First-principles data

Within DFT-PBEsol, ordered HfGa0.5Al0.5 (Cmmm) is found to have a calculated E_g of 0.0 eV.
The (11-20) surface of YSeH (P-6m2) (5.7 Å thick film) was studied in HSE06@PBE, where its calculated minimum direct band gap equals 2.028 eV.